First-principles data

[r2SCAN on r2SCAN+rVV10 geometries] bare Ir(111) slab, C atom (bonded to 3 H and Al, and to Ir of the surface) of intact adsorbed AlMe2(OiPr), at a coverage of 0.98/nm² (remark: partly dissociated, with a bond stretched by over 18%): Bader atomic charge q(C) in the electronic ground state = -0.37 e, QTAIM charge of C in the presence of the core hole, including the hole's charge = -1.20 e, adsorbate's uptake of Bader electrons in response to core ionisation (overstates the charge transfer) = 0.68
[r²SCAN] amorphous Ga-Zn-O with Ga:Zn = 5:1, O atom (of a hydroxyl; neighbours Ga at 1.92 Å (which has 4 O), Ga at 2.17 Å (4 O); H at 0.974 Å; 0.97 Å from the defect) at interstitial H (charge -1; as a hydroxyl; nearest metals Ga at 2.3 Å, Zn at 2.4 Å, Ga at 2.5 Å, Ga at 2.6 Å and Ga at 2.7 Å) (remark: not checked against measurements; a learned potential made the glass; metals trap two of the electrons, and in HSE06 such forms are almost never as stable as charge +1; includes a lasting rearrangement of the glass; without the cell's charged background, about 0.2 eV higher per unit of positive charge; with the core hole its sign may differ): initial-state chemical shift of the O 1s binding energy from its mean in the defect-free film = 1.16 eV, change in the atom's initial-state O 1s binding energy on introducing the defect = 0.92 eV
[HISS] monoclinic HfO2 in P2_1/c, no. 14, F interstitial (F_i), total magnetization (μB): 1 for q = 0, 0 for q = -1, metastable minimum for q = 0 (remark: this method missed its lab check): ε(0/−) − Ev = 1.74 eV, Ec − ε(0/−) = 4.83 eV
[LAK + Boltzmann transport with a constant mean free path] L12 Ni3Ge in Pm-3m, no. 221, DFT-r2SCAN optimised crystal structure (remark: the same calculation in r2SCAN missed its lab check; the mean Hall coefficient's sign depends on the scattering that is assumed): ordinary Hall coefficient for ωcτ ≪ 1 at 295 K (RH < 0 for electrons) = 0.534 ×10⁻¹⁰ m³/C
[ωB97X-D3(BJ)] gaseous GaMe(NEt2)⁺, singlet, cation of: (diethylamido)(methyl)gallium: gallium–carbon distance (centre to ligand) = 1.905 Å, d(Ga–N) = 1.760 Å, bond angle ∠(C–Ga–N) = 180 deg
[HSE06 ΔSCF on r2SCAN+rVV10 geometries] dried a-SiO2 with strained, exposed Si atoms and 1.4 free OH groups per nm², C atom (in CH3; bonded to 3 H, and to Si of the surface) of reacted InMe3 (split into C2H6In (on O) and CH3 (on Si)), at a coverage of 0.69/nm² (remark: its lab check passed, but had no case like this; one small patch, and a learned potential made the glass; the surface is metastable, as it has a lower form; other products may be lower): C 1s binding energy (referenced to the vacuum level of the adsorbate-free surface, calibrated to one measured line) = 290.67 eV
[scalar-relativistic MP2] P–Tc pair (neutral atoms, isolated), lowest electronic state found, relative to the separated-atom limit (remark: not checked against measurements): pair potential V(r) at r = 0.5 Å = 1205.1 eV, pair potential V(r) at r = 0.6 Å = 690.7 eV, pair potential V(r) at r = 0.7 Å = 423.1 eV, pair potential V(r) at r = 0.8 Å = 267.1 eV, pair potential V(r) at r = 0.9 Å = 168.0 eV, pair potential V(r) at r = 1 Å = 103.2 eV
[CCSD(T)//ωB97X-D3(BJ)] dissociative attachment process e + MnO2 → O⁻ + MnO in the gas phase (remark: not checked against measurements; some of this molecule's thresholds have a large triples correction; spin-contaminated): thermochemical threshold at 0 K = 3.05 eV
[transition-state theory on r2SCAN+rVV10] OH-covered Cu2O(100) (5.6 bridging OH per nm²), a model for native Cu oxide, reaction [C2H5O]* + MoCl5 → Cl* + [C2H5O]MoCl4 at a full inhibitor layer of ethanol (bound by EtOH + OH* → C2H5O* + H2O; 5.6 per nm²), less one molecule per cell,, 10 Pa gas pressure, 1.43 nm² cell (remark: not checked against measurements; from a constrained structure, not a true saddle; in the adsorbed product the ligand only bridges to the surface; other bonds change too; with estimated vibrations): log10(net TOF / s⁻¹) at 250 °C, without competing reactions = 4.1, log10(net TOF / s⁻¹) at 400 °C, without competing reactions = 4.1, log10(net TOF / s⁻¹) at 550 °C, without competing reactions = 4.0
[HSE06 + Boltzmann transport with a constant mean free path] TiP in P6_3/mmc, no. 194, DFT-r2SCAN optimised crystal structure (remark: not checked against measurements): transverse Lorentz-force magnetoresistance Δρ/ρ (mean over three axes, B × MFP = 100 T nm) = 2.4 %, transverse Lorentz-force magnetoresistance Δρ/ρ (mean over three axes, B × MFP = 1000 T nm) = 58 %, orbital Δρ/ρ (B ∥ I, three-axis average, Bℓ = 100 T nm) = 1.3 %, orbital Δρ/ρ (B ∥ I, three-axis average, Bℓ = 1000 T nm) = 21 %
[binary-encounter-Bethe (BEB) theory on Hartree-Fock orbitals with an ωB97M-V threshold] gaseous RuCp(CO), name: carbonyl(cyclopentadienyl)ruthenium (remark: not checked against measurements; Hartree-Fock's electronic state may differ from DFT's): total cross section for ionization by electron impact at 50 eV = 17.6 Å², total cross section for ionization by electron impact at 70 eV = 18.8 Å², total cross section for ionization by electron impact at 100 eV = 18.5 Å², total cross section for ionization by electron impact at 200 eV = 15.1 Å², total cross section for ionization by electron impact at 500 eV = 9.02 Å², total cross section for ionization by electron impact at 1000 eV = 5.52 Å²
[r2SCAN+rVV10] bare Ru(0001), H2 adsorbed on a full inhibitor layer of 3-hexyne (bound by hexyne → C6H9* + ½ H2; 3.2 per nm²), 1.57 nm² cell: change in surface dipole moment per simulation cell upon adsorption (positive when its positive end faces outward) = 0.00 e Å, adsorbate-induced work function shift = 0.00 eV, zero-point energy correction to the adsorption energy = 0.02 eV, ΔS_ads (harmonic, 250 °C, 1 bar) = -52 J/(mol K)
[binary-encounter-Bethe (BEB) theory on Hartree-Fock orbitals with an ωB97M-V threshold] gaseous TaCl3(NEtMe), name: trichloro(ethylmethylamido)tantalum (remark: not checked against measurements; Hartree-Fock's electronic state may differ from DFT's): total cross section for ionization by electron impact at 8 eV = 0.133 Å², total cross section for ionization by electron impact at 10 eV = 0.393 Å², total cross section for ionization by electron impact at 12 eV = 0.762 Å², total cross section for ionization by electron impact at 15 eV = 2.67 Å², total cross section for ionization by electron impact at 20 eV = 7.94 Å², total cross section for ionization by electron impact at 30 eV = 15.4 Å²
[r²SCAN] amorphous In-Zn oxide (In:Zn = 2:1), In atom (neighbours O at 2.17, 2.17, 2.21, 2.21, 2.32 and 2.33 Å; H at 2.30 Å; nearest metal Zn at 3.21 Å; 2.3 Å from the defect) at interstitial H (charge 0; as H on metal; nearest metals Zn at 1.7 Å, In at 2.3 Å, Zn at 2.4 Å, Zn at 2.6 Å and In at 3.2 Å) (remark: a learned potential made the glass; the structure isn't a minimum in HSE06; this method's Ga and In couplings were 30 to 70% too small in two measured radicals; the isotropic part lacks core polarization; this form is never the stable one in HSE06): ¹¹⁵In Fermi contact hyperfine coupling = -100 MHz, ¹¹⁵In hyperfine interaction along the principal axis of weakest coupling = -91.0 MHz, intermediate-magnitude principal value of the ¹¹⁵In hyperfine tensor = -104 MHz, largest-magnitude principal value of the ¹¹⁵In hyperfine tensor = -105 MHz
[detailed balance with unit sticking on rev-vdW-DF2] Hacac adsorbed on Si-terminated MnP-type RhSi(011) (axes b < a < c), Hacac: acetylacetone (enol) (remark: this method missed its lab check on binding energies): log10 of the desorption rate constant in s⁻¹ at 200 °C = 4.1, log10 of the desorption rate constant in s⁻¹ at 300 °C = 6.5, log10 of the desorption rate constant in s⁻¹ at 400 °C = 8.2
[binary-encounter-Bethe (BEB) theory on Hartree-Fock orbitals with an ωB97M-V threshold] gaseous Al2Cl6, name: aluminium trichloride dimer (remark: not checked against measurements): ⟨σ_ion v⟩ for Maxwellian electrons at kT_e = 2 eV = 2.3e-16 m³/s, ⟨σ_ion v⟩ for Maxwellian electrons at kT_e = 3 eV = 2.7e-15 m³/s, ⟨σ_ion v⟩ for Maxwellian electrons at kT_e = 5 eV = 2.3e-14 m³/s, ⟨σ_ion v⟩ for Maxwellian electrons at kT_e = 10 eV = 1.4e-13 m³/s